Simulation summary

According to RPBE, a Si DB with three O nearest neighbours near the Si(001)/SiO2 interface (model #2) (2.6 Å into the amorphous SiO2 from interface 1, total charge 0, reaction: among the atoms of Si• + HCl, a step that breaks H-Cl and Si-H and forms Si-H and Si-Cl) (remark: one path at one site in one model; not checked against measurements) has a reaction energy ΔEr (EFS − EIS) of 0.98 eV.
At the HISS level, a Si dangling bond (backed by three C) near the interface of Al2O3 on 4H-SiC(0001) (0.9 Å into the 4H-SiC from interface 1, the Si face, (0001), of 4H-SiC against Al2O3, total charge +1, reaction: among the atoms of Si-H + H in a bond of the channel, a step that breaks C-H, Si-H and Al-O and forms O-H) (remark: one path at one site in one model; an end point may not be fully relaxed; the path dips below its end; not checked against measurements) shows a reaction energy ΔEr (EFS − EIS) of -1.62 eV.
At the HISS level, regular Hf-O bonding site near the all-amorphous interface of HfO2 on In2O3 (2.0 Å into the amorphous HfO2 from interface 1, total charge 0, reaction: among the atoms of Hf-O + HF, a step that breaks In-O, In-O, In-O, In-O, In-O, Hf-O, Hf-O, Hf-F, Hf-O, Hf-O and Hf-F and forms In-O, In-O, In-O, In-O, Hf-O, Hf-O, Hf-F, Hf-F, Hf-O and Hf-O) (remark: one path at one site in one model; may include a change elsewhere in the stack; not checked against measurements) shows a reaction energy ΔEr (EFS − EIS) of 0.67 eV.
At the HSE06 level, a regular O atom near the interface of amorphous Al2O3 on cubic bixbyite (Ia3̄) In2O3(001) (1.9 Å into the amorphous Al2O3 from interface 1, total charge +1, reaction: O-H → H on another O, sought towards the channel's middle) (remark: one path at one site in one model; the reactants have a lower arrangement; the products have a lower arrangement; not checked against measurements) shows a reaction energy ΔEr (EFS − EIS) of -0.28 eV.
At the RPBE level, oxygen vacancy near the a-HfO2/a-InGaZn4O7 interface (0.6 Å into the amorphous InGaZn4O7 from interface 1, total charge 0, reaction: the O vacancy + H2 → 2 H on its cations) (remark: one path at one site in one model; the H2 is bound to the site; the reactants have a lower arrangement; the products have a lower arrangement; not checked against measurements) shows a reaction energy ΔEr (EFS − EIS) of -1.35 eV.
At the r²SCAN+rVV10 level, regular Al-O bonding site near the all-amorphous interface of Al2O3 on InGaZn4O7 (1.3 Å into the amorphous Al2O3 from interface 2, total charge 0, reaction: Al-O + H2 → Al-H + H-O) (remark: one path at one site in one model; not checked against measurements) shows a reaction energy ΔEr (EFS − EIS) of 2.03 eV.
At the HSE06 level, a threefold-coordinated Ga atom with one dangling bond and three N neighbours, near the interface between Si3N4 and the polar faces of Al0.25Ga0.75N (0.6 Å into the Al0.25Ga0.75N from interface 1, the metal face, (0001), of Al0.25Ga0.75N against Si3N4, total charge 0, reaction: Ga• + H2 → Ga-H + H) (remark: one path at one site in one model; the released atom ends up bonded, not free; an end point may not be fully relaxed; the path dips below its start; not checked against measurements) shows a reaction energy ΔEr (EFS − EIS) of 0.26 eV.
At the RPBE level, a threefold-coordinated Ga atom with one dangling bond and three N neighbours, near the interface between SiO2 and the polar faces of GaN (0.7 Å into the GaN from interface 1, the Ga face, (0001), of GaN against SiO2, total charge 0, reaction: Ga-H + H2O → Ga-OH + H2) (remark: one path at one site in one model; an end point may not be fully relaxed; the path dips below its end; not checked against measurements) shows a reaction energy ΔEr (EFS − EIS) of 2.16 eV.
According to RPBE, an N dangling bond (backed by two Si) near the interface of Si3N4 on Si(001) (4.1 Å into the amorphous Si3N4 from interface 2, total charge 0, reaction: N• + H2 → N-H + H) (remark: one path at one site in one model; the start was held apart, and is no minimum; the H2 is bound to the site; the released atom ends up bonded, not free; a carrier stays in the bands, so the reacting atoms have another charge; not checked against measurements) has a reaction energy ΔEr (EFS − EIS) of -0.82 eV.
According to r²SCAN+rVV10, an ordinary near-interface As–As bond in Al2O3/In0.5Ga0.5As(001) (As-terminated substrate) (1.2 Å into the In0.5Ga0.5As from interface 1, the upper As-terminated (001) face of In0.5Ga0.5As against Al2O3, total charge 0, reaction: among the atoms of As-As + H2O, a step that breaks As-Al and O-H and forms As-H) (remark: one path at one site in one model; not checked against measurements) has a reaction energy ΔEr (EFS − EIS) of -0.56 eV.
According to r2SCAN, an O vacancy near the interface of amorphous ZrO2 on amorphous Al2O3 (0.1 Å into the amorphous Al2O3 from interface 1, total charge 0, reaction: the O vacancy + H2 → 2 H on its cations) (remark: one path at one site in one model; the start was held apart, and is no minimum; the H2 is bound to the site; not checked against measurements) has a reaction energy ΔEr (EFS − EIS) of -1.38 eV.
According to RPBE, an O vacancy near the interface of HfO2/SiO2 on Si(001) (1.1 Å into the amorphous HfO2 from interface 2, the first interface of SiO2 with HfO2, total charge 0, reaction: the O vacancy + H2 → 2 H on its cations) (remark: one path at one site in one model; the start was held apart, and is no minimum; the H2 is bound to the site; not checked against measurements) has a reaction energy ΔEr (EFS − EIS) of -2.31 eV.
At the HSE06 level, an O vacancy near the interface of amorphous HfO2 on amorphous SiO2 (2.7 Å into the amorphous HfO2 from interface 1, total charge 0, reaction: the O vacancy + H2 → 2 H on its cations) (remark: one path at one site in one model; an end point may not be fully relaxed; the path dips below its end; not checked against measurements) shows a reaction energy ΔEr (EFS − EIS) of -2.55 eV.
According to r2SCAN, a regular Ga-O bond near the interface of amorphous Al2O3 on β-Ga2O3(-201) (1.8 Å into the β-Ga2O3 from interface 1, total charge 0, reaction: Ga-O + H2 → Ga-H + H-O) (remark: one path at one site in one model; an end point may not be fully relaxed; the reactants have a lower arrangement; the products have a lower arrangement; not checked against measurements) has a reaction energy ΔEr (EFS − EIS) of 0.94 eV.
At the HSE06 level, a regular O atom near the interface of amorphous HfO2 on amorphous InGa3Zn2O8 (6.3 Å into the amorphous InGa3Zn2O8 from interface 2, total charge +1, reaction: O-H → H on another O, sought towards the channel's middle) (remark: one path at one site in one model; the start is hardly a minimum; the reactants have a lower arrangement; the products have a lower arrangement; not checked against measurements) shows a reaction energy ΔEr (EFS − EIS) of -0.79 eV.
At the LC-ωPBE level, a Si dangling bond (backed by one Ge, one O and one Si) near the interface of HfO2/SiO2 on Si0.75Ge0.25(001) strained to Si (0.6 Å into the Si0.75Ge0.25 from interface 1, the upper (001) face of Si0.75Ge0.25 against SiO2, total charge 0, reaction: Si• + H2S → Si-SH + H) (remark: one path at one site in one model; the released atom ends up bonded, not free; an end point may not be fully relaxed; the path dips below its end; not checked against measurements) shows a reaction energy ΔEr (EFS − EIS) of 0.16 eV.
At the RPBE level, an N dangling bond (backed by three Ga) near the interface of HfO2 on GaN(0001) (1.1 Å into the GaN from interface 2, the N face, (000-1), of GaN against HfO2, total charge 0, reaction: N• + H2 → N-H + H) (remark: one path at one site in one model; the start is hardly a minimum; the released atom ends up bonded, not free; not checked against measurements) shows a reaction energy ΔEr (EFS − EIS) of -0.90 eV.
According to HISS, germanium dangling bond with two Ge neighbors and one O neighbor, near the interface between Ge(001) and GeO2 (0.9 Å into the Ge from interface 1, total charge 0, reaction: Ge-H + H2O → Ge-OH + H2) (remark: one path at one site in one model; an end point may not be fully relaxed; the path dips below its start; the products have a lower arrangement; not checked against measurements) has a reaction energy ΔEr (EFS − EIS) of 0.49 eV.
At the HISS level, ordinary oxygen site in the vicinity of the interface of amorphous HfO2 on amorphous In3GaZn2O8 (1.6 Å into the amorphous In3GaZn2O8 from interface 2, total charge +1, reaction: O-H → H on another O, sought towards the channel's middle) (remark: one path at one site in one model; the reactants have a lower arrangement; the products have a lower arrangement; not checked against measurements) shows a reaction energy ΔEr (EFS − EIS) of 0.33 eV.
At the HSE06 level, O vacancy close to the Si(001)/Si4O5N2 interface (4.7 Å into the amorphous Si4O5N2 from interface 1, total charge +1, reaction: among the atoms of Si-H-Si, a step that breaks Si-H and forms N-H) (remark: one path at one site in one model; the products have a lower arrangement; not checked against measurements) shows a reaction energy ΔEr (EFS − EIS) of 1.86 eV.
At the r²SCAN+rVV10 level, a dangling bond of C3≡Si• type near the SiO2/4H-SiC(1-100) interface (0.2 Å into the 4H-SiC from interface 1, total charge 0, reaction: Si• + H2 → Si-H + H) (remark: one path at one site in one model; the end was held apart, and is no minimum; the same calculation in HSE06 missed its lab check) shows a reaction energy ΔEr (EFS − EIS) of 0.89 eV.
At the LC-ωPBE level, a Si dangling bond (backed by three Si, a centre of the Pb family) near the interface of SiO2 on Si0.75Ge0.25(110) strained to Si (0.9 Å into the Si0.75Ge0.25 from interface 1, total charge 0, reaction: Si• + H2 → Si-H + H) (remark: one path at one site in one model; the released atom ends up bonded, not free; the reactants have a lower arrangement; the products have a lower arrangement; the same calculation in HSE06 missed its lab check) shows a reaction energy ΔEr (EFS − EIS) of 0.09 eV.
At the HISS level, a regular Al-O bond near the interface of Al2O3 on GaN(0001) (1.6 Å into the amorphous Al2O3 from interface 1, the Ga face, (0001), of GaN against Al2O3, total charge 0, reaction: Al-O + H2O → Al-OH + H-O) (remark: one path at one site in one model; the bonds that change differ from those named; not checked against measurements) shows a reaction energy ΔEr (EFS − EIS) of 0.49 eV.
According to r²SCAN+rVV10, a threefold-coordinated Ga atom with one dangling bond and three N neighbours, near the interface between Si3N4 and the polar faces of GaN (0.6 Å into the GaN from interface 1, the Ga face, (0001), of GaN against Si3N4, total charge 0, reaction: among the atoms of Ga-H + HF, a step that breaks Ga-H, Ga-F, Si-F and N-H and forms Ga-F and H-H) (remark: one path at one site in one model; not checked against measurements) has a reaction energy ΔEr (EFS − EIS) of 0.46 eV.
According to r²SCAN+rVV10, O vacancy near the amorphous SiO2/amorphous InGaZnO4 interface (model 2) (0.5 Å into the amorphous InGaZnO4 from interface 2, total charge 0, reaction: among the atoms of the O vacancy + H2, a step that breaks In-Si, Zn-O and H-H and forms In-O, In-O, In-O, In-H, Zn-O, Zn-O and Si-H) (remark: one path at one site in one model; not checked against measurements) has a reaction energy ΔEr (EFS − EIS) of -0.98 eV.
At the HSE06 level, an N dangling bond (backed by three Ga) near the interface of Al2SiO5 on GaN(0001) (1.1 Å into the GaN from interface 2, the N face, (000-1), of GaN against Al2SiO5, total charge 0, reaction: among the atoms of N• + H2, a step that breaks N-H and forms N-H) (remark: one path at one site in one model; the dangling bond's spin starts on another atom; not checked against measurements) shows a reaction energy ΔEr (EFS − EIS) of 0.00 eV.
At the HISS level, oxygen vacancy near the a-HfO2/a-Al2O3 interface (0.9 Å into the amorphous HfO2 from interface 1, total charge 0, reaction: among the atoms of the O vacancy + H2, a step that breaks Hf-H, Hf-H and Al-H and forms Hf-H, Hf-H and Al-H) (remark: one path at one site in one model; not checked against measurements) shows a reaction energy ΔEr (EFS − EIS) of 0.00 eV.
At the HISS level, a Ge3≡Ge• dangling bond near the Al2O3/Ge(001) interface (0.7 Å into the Ge from interface 1, the upper (001) face of Ge against Al2O3, total charge 0, reaction: among the atoms of Ge• + HF, a step that breaks Ge-Ge and O-H and forms Ge-H and Ge-O) (remark: one path at one site in one model; not checked against measurements) shows a reaction energy ΔEr (EFS − EIS) of 1.83 eV.
According to HISS, a regular Si-O bond near the interface of orthorhombic Hf0.5Zr0.5O2(100) on amorphous SiO2 (0.6 Å into the amorphous SiO2 from interface 1, total charge 0, reaction: among the atoms of Si-O + H2O, a step that breaks Hf-O, Hf-O and O-H and forms Hf-O and O-H) (remark: one path at one site in one model; not checked against measurements) has a reaction energy ΔEr (EFS − EIS) of 1.53 eV.
At the r2SCAN level, an N dangling bond (backed by three Al) near the interface of Al2O3 on Al0.25Ga0.75N(0001) (1.1 Å into the Al0.25Ga0.75N from interface 2, the N face, (000-1), of Al0.25Ga0.75N against Al2O3, total charge +1, reaction: among the atoms of N-H + H on an anion, a step that breaks N-H, Al-O and O-H and forms N-H and O-H) (remark: one path at one site in one model; not checked against measurements) shows a reaction energy ΔEr (EFS − EIS) of 0.93 eV.
At the r²SCAN+rVV10 level, a regular Hf-O bond near the interface of HfO2 on Si(001) (1.7 Å into the amorphous HfO2 from interface 1, the upper (001) face of Si against HfO2, total charge 0, reaction: among the atoms of Hf-O + H2, a step that breaks Si-O and H-H and forms Si-H, O-Hf and O-H) (remark: one path at one site in one model; an end point may not be fully relaxed; the path dips below its start; not checked against measurements) shows a reaction energy ΔEr (EFS − EIS) of 1.36 eV.
At the RPBE level, silicon dangling bond with two Si neighbors and one O neighbor, near the interface between Si(001) and Al2O3 (0.6 Å into the Si from interface 1, the upper (001) face of Si against Al2O3, total charge 0, reaction: Si• + HF → Si-F + H) (remark: one path at one site in one model; the released atom ends up bonded, not free; not checked against measurements) shows a reaction energy ΔEr (EFS − EIS) of -0.18 eV.